Computed values

Calculations on C40 TaSi$_2$ (+1.5% uniaxial strain parallel to [1$\bar{1}$00]) with r2SCAN meta-GGA yield an average transverse strain of -0.226 %.